HISS run on TmBi2O4Br [P4/mmm], -0.75% biaxial strain in the (001) plane (remark: doubtful: the run may have ended in a false, metastable or unconverged electronic or spin state) finished: net magnetization = 0.25 μ_B/atom
GGA-PBEsol run on tetragonal Ti-V-Pd compound TiVPd8 [P4/m] finished: net magnetization = 0.02 μ_B/atom
AM05 run on rhombohedral BiFeO3 [R3c], +2% (10-10) biaxial strain finished: net magnetization = 0.00 μ_B/atom [measured: BiFeO3 (perovskite): saturation moment per atom 0.01 μB (in a saturating field, 5 K, weak ferromagnetism of canted antiferromagnet, epitaxial film, SQUID magnetometry)]
OFR2 run on infinite-layer CaFeO2 [P4/mmm] finished: net magnetization = 0.74 μ_B/atom
GGA-PBEsol run on tetragonal Ti-Cu compound Ti3Cu4 [I4/mmm], under uniaxial strain of -1% in the [001] direction finished: net magnetization = 0.04 μ_B/atom
DFT-LDA run on Ni3In [Pm-3m], +2.4% uniaxial strain along [001], other dimensions held finished: net magnetization = 0.17 μ_B/atom
GGA-PBEsol run on CoTiO3 [R-3] finished: net magnetization = 0.60 μ_B/atom
r2SCAN+rVV10 run on tetragonal Nb-Mo-Co compound Nb2MoCo [P4/mmm], under uniaxial strain of +2.4% in the [001] direction finished: net magnetization = 0.34 μ_B/atom